Computed values

r2SCAN on r2SCAN+rVV10 geometries predicts that a surface Si atom (bonded to 3 O, and to O of the adsorbate; 1.0 Å below the adsorbate-free surface's top heavy atom) beside reacted benzaldehyde (inserted into a surface Si-O bond) on dehydrated a-SiO$_{2}$ surface carrying free OH groups (1.4 per nm²) alongside strained, exposed Si atoms (adsorption density 0.69 nm⁻²) (remark: one small patch, and a learned potential made the glass; the surface is metastable, as it has a lower form; other products may be lower) has a Bader charge of Si (ground state) of 3.22 e and a Bader charge of Si (with the core hole, counting its charge) of 3.45 e.
r2SCAN on r2SCAN+rVV10 geometries predicts that a surface Si atom (bonded to 3 Si, and to Br of the adsorbate; 0.3 Å below the adsorbate-free surface's top heavy atom) beside reacted SiBr4 (split into Br3Si (on Si) and Br (on Si)) on clean Si(100)-p(2×2) with buckled dimers (adsorption density 0.85 nm⁻²) (remark: other products may be lower) has a Bader charge of Si (ground state) of 0.48 e and a Bader charge of Si (with the core hole, counting its charge) of -0.70 e.